SiO2: α-quartz with 1 C and 3 N added, and 2 O removed, structure ca518f; r²SCAN; energy from the start -4.89 eV
TmBO3 in C2/c; r²SCAN; mean surface energy of the equilibrium shape 1.17 J/m²; share of the equilibrium shape on its main form of face 44 %; flatness of the equilibrium shape 1.04; elongation of the equilibrium shape 1.65; sphericity of the equilibrium shape 0.88; formation energy of a 5 nm particle -3.330 eV per atom
Na8O10P2 in C2, monoclinic; GGA-PBEsol; density 2.49 g/cm³
LaPt2Si2 in P4/nmm, (100) surface; r²SCAN; surface energy 1.27 J/m²
ZrInF7 in P21, monoclinic; r2SCAN+rVV10; density-of-states mass of the electrons 6.23 mₑ; electron mass in the lightest direction 2.45 mₑ; electron mass in the heaviest direction 15.89 mₑ; electrons' distance to the next band at their edge 0.16 eV; density-of-states mass of the holes 27.20 mₑ; hole mass in the lightest direction 30.08 mₑ
In2Tm in Cmmm, orthorhombic; r²SCAN; energy of formation -0.53 eV per atom
RuTmSi in P4/nmm, tetragonal; r²SCAN; volume 18.5 Å³ per atom
Pb2ZnB2O6 in R-3, rhombohedral; vdW-DF3-opt2; density 6.30 g/cm³; energy above competing phases 54 meV/atom